{"compound": "tetragonal NiRhPdSn", "space_group": "I-4m2, tetragonal", "method": "r2SCAN meta-GGA", "net magnetization [μB/atom]": 0.00}
{"compound": "trigonal Cs2LaNpSe4", "space_group": "P-3m1, trigonal", "method": "r2SCAN+rVV10", "net magnetization [μB/atom]": 0.50}
{"compound": "Zn2MnPN4", "space_group": "I-42m", "method": "r2SCAN meta-GGA", "net magnetization [μB/atom]": 0.00}
{"compound": "hexagonal U3NbSb5", "space_group": "P63/mcm, hexagonal", "method": "r2SCAN+rVV10", "net magnetization [μB/atom]": 0.00}